Computed values

Task: estimate the r²SCAN+rVV10 with PBEsol's Born charges and ε∞ result for rutile TiO2 ((110) film at -1% biaxial strain, space group Imma, the ideal rutile cell's axes a ≤ b, single domain at 0 K and fixed strain) (remark: this method missed its lab check; undoped rutile TiO2 comes out much too soft).
Answer: average static dielectric constant 175, total (electronic + ionic) out-of-plane dielectric constant 213, εa(0) 155, static κ along the b axis 155 and static dielectric constant along c 213

Task: estimate the hybrid DFT (HSE06) result for Si-doped monoclinic (P21/c) ZrO₂ with 12.5% of the cation sites substituted, the dopants filling adjacent cation planes in turn, normal to the polar phase's c axis (Zr₂₈Si₄O₆₄ supercell, zero stress) (remark: the monoclinic phase is strongly distorted).
Answer: tr(ε^S)/3 (static, relative) 19.2, smallest principal value of εr^S (static) 16.4, ε2^S (static, ε1^S ≤ ε2^S ≤ ε3^S, principal values) 19.1 and highest principal component of the static clamped-strain permittivity 22.2

Q: What does hybrid DFT (HSE06) give for ZrO₂:Pb (Pca2₁, 9.38% cation-site substitution, 4.69% of O sites vacant for charge balance) (zero external stress, random alloy modelled by one Zr₂₉Pb₃O₆₁ SQS)?
A: The tr(ε^S)/3 (static, relative) is 28.9, the static dielectric constant along the long a axis at fixed strain is 23.6, the static relative permittivity εr along the b axis at constant strain is 27.4 and the εc at fixed strain (static, polar axis) is 35.7.

Q: What does DFT (LDA) give for aluminum and niobium co-doped HfO₂, monoclinic P21/c polymorph, 6.25% and 6.25% of cation sites respectively (epitaxially strained to the (001) plane of the polar phase at +2% biaxial strain, in its own lowest-energy orientation, single Hf₂₈Al₂Nb₂O₆₄ SQS) (remark: not checked against measurements)?
A: The tr(ε^S)/3 (static, relative) is 18.3, the out-of-plane static dielectric constant at constant strain, long and twofold axes lying in the film plane is 20.8, the direction-averaged optical permittivity is 5.03, the smallest principal value of εr^S (static) is 15.3, the ε2^S (static, ε1^S ≤ ε2^S ≤ ε3^S, principal values) is 18.7 and the highest principal component of the static clamped-strain permittivity is 20.9.